When BaPtZn₂Ge in I4mm is calculated with r2SCAN meta-GGA, the shortest Pt–Ge bond length is 2.54 Å, the shortest Pt–Zn bond length is 2.62 Å and the shortest Ba–Ge bond length is 3.41 Å.

We ran r2SCAN meta-GGA on La2AgZn3 in Fmmm and found that its Zn–Zn nearest-neighbor distance is 2.63 Å, its shortest Ag–Zn bond length is 2.73 Å and its shortest La–Ag bond length is 3.25 Å.